DFT results

Within rev-vdW-DF2, the band of the symmetric Mo-Cl stretch of Cl bonded to Mo (one mode per cell) at the reacting site after the step O-H* + MoCl5 → O-MoCl4* + HCl on hydroxylated α-cristobalite SiO₂(101) (single silanols, 4.9 OH/nm²) (1.6 nm² cell) (remark: the product may have lower forms) is found to have a mean length of the stretching bonds of 2.262 Å.